Simulation summary

Pb2STe in Pmc21, Ga substituting for Pb (6-fold site), 1 in 16; r²SCAN; substitution energy E_sub: 0.8 eV
MgZn₃S₂Se₂ in Pm, no. 6; GGA-PBEsol; maximum zone-centre phonon frequency ω_max of the modelled cell: 353.9 cm^-1; energy of mixing ΔE_mix (reference states: Zn₂SSe and Mg₂SSe, both in space group Pmn21): 0.450 meV per atom
(100) Cs₂TiClBr₅ surface in I4mm, no. 107, t_film = 14.9 Å; r²SCAN; ionization energy: 6.7 eV
NbW3Co3NiGe4 in Pm; SevenNet-0 (machine-learned potential); Debye temperature Θ_D from the average sound velocity: 242.4 K